Simulation summary

tetragonal Pb4Al2TaNbO12 (I4/mmm) by HSE06@PBE => calculated E_g^dir 2.738 eV